| compound | symmetry | method | remark | bulk modulus K [GPa] | measured |
|---|---|---|---|---|---|
| BiSbSeTe2 | C2/m | PET-OMat-S+D3(BJ) (machine-learned potential) | - | 35 | - |
| luzonite Ga3AlAs4 | - | GFN1-xTB (tight binding) | - | 57 | - |
| Zr2Hf2Si4SeS3 | I4mm | PBE | - | 77 | - |
| perovskite MnRbF3 | - | PBE | not the ground state | 61 | bulk modulus 67.5 GPa (single crystal, 300 K, from measured elastic constants, sound velocity) |
| Mg2GeSiN4 | P21 | PET-OMat-S (machine-learned potential) | - | 156 | - |
| BiSbTe3 | P2/m | MACE-MPA-0+D3(BJ) (machine-learned potential) | - | 38 | - |
| Ga4InAl3As8 | R3m | GFN1-xTB (tight binding) | - | 58 | - |
| Cu9Au2Pt | P-3m1 | EAM (force field) | - | 100 | - |
| Sn3GeSi2N8 | Pm | PET-OMat-S (machine-learned potential) | - | 134 | - |
| GaInSe3 | R3m | PET-OMat-S+D3(BJ) (machine-learned potential) | - | 38 | - |
| W3SiC4 | P-43m | PBEsol | - | 258 | - |
| AgI | F-43m | PET-OMat-S (machine-learned potential) | - | 26 | bulk modulus 24.3 GPa (cubic ZnS type, mean cation polyhedral modulus, equals crystal's by symmetry) |